{"compound": "Cu2MgGeSe4", "space_group": "Pmn2_1", "method": "r²SCAN+rVV10", "total magnetic moment per atom [μB/atom]": 0.00}
{"compound": "NbNSe", "space_group": "R-3m", "method": "HSE06", "theoretical E_gap [eV]": 0.37}
{"compound": "Fr5BiH2", "space_group": "Cmmm", "method": "r²SCAN+rVV10", "volumetric mass density [g/cm^3]": 6.29, "signed distance to the hull of all other phases (positive above) [meV per atom]": 0}
{"compound": "LiAgBeSiS4", "space_group": "I-4", "method": "r²SCANh", "theoretical E_gap [eV]": 3.49}
{"compound": "MgSnSe", "space_group": "R-3m", "method": "r²SCAN+rVV10", "atomic volume [Å³/atom]": 29.7}
{"compound": "Sc3AlN4", "space_group": "Pmn2_1", "method": "r²SCAN", "volumetric mass density [g/cm^3]": 3.94, "signed distance to the hull of all other phases (positive above) [meV per atom]": 147, "E_coh [eV/atom]": 6.25}
{"compound": "Zr6MnRu3Ga2O2", "space_group": "Imm2", "method": "r²SCAN", "atomic volume [Å³/atom]": 15.7}
{"compound": "Sr2FeRuO6", "space_group": "P1", "method": "r²SCAN", "ΔE_f [eV/atom]": -2.23}
{"compound": "Fr2SrCdAt6", "space_group": "I4/m", "method": "the RPA on the volume (on r²SCAN's orbitals)", "RPA atomic volume [Å³/atom]": 48.11}
{"compound": "ZnCr4N5", "space_group": "I4/m", "method": "r²SCAN", "volumetric mass density [g/cm^3]": 6.32, "signed distance to the hull of all other phases (positive above) [meV per atom]": 103, "E_coh [eV/atom]": 4.54, "Fermi-level density of states [per eV per atom]": 0.58}
{"compound": "vanadium mononitride (VN)", "space_group": "I4/mmm", "method": "r²SCAN", "site magnetic moment (max.) [μ_B]": 1.05, "magnetisation μ_0M [T]": 0.00, "absolute spin polarisation at the Fermi level [%]": 0.00, "energy change from FM to the most stable non-FM ordering [meV per magnetic atom]": -94}
{"compound": "MnGeO4", "space_group": "P4_2/m", "method": "r²SCAN", "site magnetic moment (max.) [μ_B]": 2.43, "magnetisation μ_0M [T]": 0.00, "energy change from FM to the most stable non-FM ordering [meV per magnetic atom]": -32}